Calculated properties

According to r2SCAN, PrCl2F (No. 194) has a hole polaron coupling constant α of 4.4 and an electron polaron coupling constant α of 4.2.
According to r2SCAN, half-Heusler MnPtSn (No. 216) has a F_vib including zero-point energy at 50 K of 24 meV atom⁻¹, a F_vib including zero-point energy at 100 K of 19 meV atom⁻¹, a F_vib including zero-point energy at 200 K of -4 meV atom⁻¹, a F_vib including zero-point energy at 298 K of -39 meV atom⁻¹, a F_vib including zero-point energy at 600 K of -189 meV atom⁻¹ and a F_vib including zero-point energy at 1000 K of -447 meV atom⁻¹.
At the r2SCAN level, BaSr2Ge3O9 (No. 2) shows a root-mean-square displacement of Ba along one axis at 298 K of 0.108 Å, a root-mean-square displacement of Sr along one axis at 298 K of 0.090 Å, a root-mean-square displacement of Ge along one axis at 298 K of 0.080 Å and a root-mean-square displacement of O along one axis at 298 K of 0.104 Å.
At the HSE06 level, Ti 2p3/2 in n = 2 Ruddlesden–Popper Sr3Ti2O7 shows a BE relative to the VBM of 455.37 eV.
At the r²SCAN+rVV10 level, YInBr6 (yttrium indium bromide) (No. 5) (300 K) shows a κ_L along a in a single 100 nm grain of 0.81 W/m-K, a lattice thermal conductivity along the b axis within a single 100 nm grain of 0.78 W/m-K and a lattice thermal conductivity along the c axis within a single 100 nm grain of 0.40 W/m-K.
According to r2SCAN, L12 TaRh3 has a superconducting transition temperature for μ* = 0.10 of 0.00 K and a superconducting transition temperature for μ* = 0.16 of 0.00 K.
According to HSE06 + SOC, hexagonal Ge2Sb2Te5 (No. 164) has an intrinsic charge-carrier density (n_i, 300 K) of 2.6e+18 per cm³, an intrinsic charge-carrier density (n_i, 600 K) of 2.6e+19 per cm³ and an intrinsic charge-carrier density (n_i, 900 K) of 7.4e+19 per cm³.
At the r2SCAN level, Bi2ZrO5 (bismuth zirconium oxide) (No. 62) shows a position of the strongest Raman peak of 64 cm⁻¹, a Raman peak area percent (strongest line) of 21, an absolute Raman efficiency of the dominant peak of 950 ×10⁻⁹ per cm per sr, a total Raman efficiency S_tot of 4600 ×10⁻⁹ per cm per sr and an average electronic dielectric constant of 6.70.
According to r²SCAN + SOC, electrons in La2SiO5 (C2/c) has a thermopower S with 1e+18 carriers/cm³ at 600 K of -646 μV K⁻¹, a thermopower S with 1e+19 carriers/cm³ at 600 K of -448 μV K⁻¹, a thermopower S with 1e+20 carriers/cm³ at 600 K of -260 μV K⁻¹ and a thermopower S with 1e+21 carriers/cm³ at 600 K of -110 μV K⁻¹.
At the r2SCAN level, NaSrP3O9 (No. 2) shows a mean Na on-site force constant of 57 N/m, a mean Sr on-site force constant of 120 N/m, a mean P on-site force constant of 1035 N/m and a mean O on-site force constant of 384 N/m.
At the r2SCAN level, Sc2TiO5 (Cmcm) shows an energy above hull (E_hull) of 7 meV atom⁻¹, a crystal binding energy relative to isolated atoms of 7.02 eV atom⁻¹ and a ρ_calc of 3.62 g cm⁻³.
At the r2SCAN level, chalcopyrite CuFeS2 (remark: without LO-TO splitting) shows a maximum zone-center phonon frequency (no LO-TO splitting) of 361 cm⁻¹.
At the r2SCAN level, wurtzite-derived CdGeN2 shows an E_f of -0.11 eV atom⁻¹.
According to r²SCAN+rVV10 and r²SCAN, the Ba-Ca-Bi compound Ba2CaBi2 (No. 36) has a longitudinal e_max of 0.22 C/m2, a maximum longitudinal piezoelectric strain coefficient of 16.4 pC/N, a max. shear d coefficient of 25.1 pC/N, a hydrostatic d coefficient magnitude of 4.7 pC/N, a longitudinal piezoelectric g constant maximised over direction of 116 mV m/N and a highest electromechanical coupling constant K² (thickness mode) of 1.3 %.
According to r²SCAN + SOC, mobile electrons in chalcopyrite AgGaSe2 has a thermopower S with 1e+18 carriers/cm³ at 300 K of -207 μV K⁻¹ and a thermopower S with 1e+19 carriers/cm³ at 300 K of -69 μV K⁻¹.
According to HSE06 + SOC, mobile electrons in anti-Ruddlesden–Popper Ca4As2O (No. 139) has a (PF/τ)_max (300 K) of 2.8 ×10¹⁰ W/(m K² s), a (PF/τ)_max (600 K) of 7.0 ×10¹⁰ W/(m K² s) and a (PF/τ)_max (900 K) of 15 ×10¹⁰ W/(m K² s).
According to r²SCAN+U, mullite-type YMn2O5 has a mean Y on-site force constant of 206 N/m, a mean Mn on-site force constant of 411 N/m and a mean O on-site force constant of 223 N/m.
At the r2SCAN level, Na4BiIn3S8 (sodium bismuth indium sulfide) (No. 166) shows a root-mean-square displacement of Na along one axis at 0 K of 0.072 Å, a root-mean-square displacement of Bi along one axis at 0 K of 0.034 Å, a root-mean-square displacement of In along one axis at 0 K of 0.040 Å and a root-mean-square displacement of S along one axis at 0 K of 0.053 Å.
At the r2SCAN level, Ca2Nb2O7 (calcium niobium oxide) (No. 227) (remark: has imaginary modes) shows a softest phonon mode frequency (negative if unstable) of -75 cm⁻¹ and a frequency of the highest phonon mode of 895 cm⁻¹.
At the r2SCAN level, BaHg2O2Cl2 (No. 127) (300 K) shows a lattice thermal conductivity of 1.1 W/m-K, an isotopically pure κ_ph of 1.1 W/m-K, a κ_ph with boundary scattering for 100 nm grains of 0.87 W/m-K, a lattice contribution to the thermal diffusivity of 0.64 mm²/s, a C_V of 1.71 MJ/(m³ K) and a heat-capacity-weighted anharmonic linewidth (% of frequency) of 4.5.
According to r2SCAN, olivine Li2ZnCl4 has an electron–LO-phonon coupling constant α_e of 3.22, an electron polaron binding energy E_p of 133 meV, a polaron mass for electrons of 1.1 m₀, an α_h of 7.37 and an average longitudinal optical (LO) phonon energy of 40 meV.
At the HSE06 + SOC level, mobile electrons in 1:2 ordered perovskite Ba3MgNb2O9 shows a maximum power factor divided by relaxation time at 300 K with a Seebeck coefficient magnitude of at least 100 μV/K of 22 ×10¹⁰ W/(m K² s).
At the r²SCAN+U level, NiPt2O6 (nickel platinum oxide) (No. 162) (remark: may be too low, without LO-TO splitting) shows a frequency of the highest phonon mode of 653 cm⁻¹.
At the r²SCAN+rVV10 level, Sb3SeS3 (No. 2) shows a mean atomic volume of 27.6 Å3/atom.
According to r²SCAN + SOC, mobile electrons in SiO2 (No. 36) has a thermopower S with 1e+18 carriers/cm³ at 600 K of -517 μV K⁻¹, a thermopower S with 1e+19 carriers/cm³ at 600 K of -321 μV K⁻¹ and a thermopower S with 1e+20 carriers/cm³ at 600 K of -140 μV K⁻¹.
At the r²SCAN+rVV10 and r²SCAN level, WMo2Te6 (tungsten molybdenum telluride) (No. 156) shows a wavenumber of the most intense infrared band of 238 cm⁻¹, an integrated intensity of the strongest infrared absorption band of 299 km/mol, a total integrated IR intensity of 700 km/mol and a largest ω_LO among the polar modes of 293 cm⁻¹.
At the r²SCAN+rVV10 level, InGaSb2 (I-42d) (at 300 K) shows a lattice thermal conductivity of 14 W/m-K, an isotopically pure κ_ph of 14 W/m-K, a κ_ph with boundary scattering for 100 nm grains of 4.7 W/m-K, a lattice contribution to the thermal diffusivity of 11 mm²/s, a C_V of 1.27 MJ/(m³ K) and a heat-capacity-weighted anharmonic linewidth (% of frequency) of 0.77. Experiment gives Ga0.5In0.5Sb (alloy, F-43m) a thermal conductivity of 0.053 W/(cm K) (polycrystal, 300 K).
At the HSE06 + SOC level, BaCaMgAs2 (Cmc21) shows a S_a (undoped, 600 K) of -835 μV K⁻¹, a S_a (undoped, 900 K) of -600 μV K⁻¹, a thermopower S (undoped, b direction, 600 K) of -178 μV K⁻¹, a thermopower S (undoped, b direction, 900 K) of -173 μV K⁻¹, a c-axis Seebeck coefficient α_c (undoped, T = 600 K) of 637 μV K⁻¹ and a c-axis Seebeck coefficient α_c (undoped, T = 900 K) of 418 μV K⁻¹.
According to HSE06 + SOC, mobile electrons in AgHfF5 (silver hafnium fluoride) (No. 71) has a thermopower S with 1e+18 carriers/cm³ at 600 K of -525 μV K⁻¹, a thermopower S with 1e+19 carriers/cm³ at 600 K of -329 μV K⁻¹ and a thermopower S with 1e+20 carriers/cm³ at 600 K of -148 μV K⁻¹.
At the r2SCAN level, La2Zn2SbAsO2 (No. 99) (600 K) shows a lattice thermal conductivity of 2.2 W/m-K, an isotopically pure κ_ph of 2.2 W/m-K, a κ_ph with boundary scattering for 100 nm grains of 1.7 W/m-K, a lattice contribution to the thermal diffusivity of 1.1 mm²/s, a C_V of 2.00 MJ/(m³ K) and a heat-capacity-weighted anharmonic linewidth (% of frequency) of 5.5.
At the r²SCAN+U level, SrZnNi(PO4)2 (No. 2) shows a root-mean-square displacement of Sr along one axis at 298 K of 0.090 Å, a root-mean-square displacement of Zn along one axis at 298 K of 0.092 Å, a root-mean-square displacement of Ni along one axis at 298 K of 0.074 Å, a root-mean-square displacement of P along one axis at 298 K of 0.070 Å and a root-mean-square displacement of O along one axis at 298 K of 0.092 Å.
According to r2SCAN, La3Si2O8Cl (C2/c) (at 600 K) has a κ_L along a in a single 100 nm grain of 0.97 W/m-K, a lattice thermal conductivity along the b axis within a single 100 nm grain of 0.91 W/m-K and a lattice thermal conductivity along the c axis within a single 100 nm grain of 1.2 W/m-K.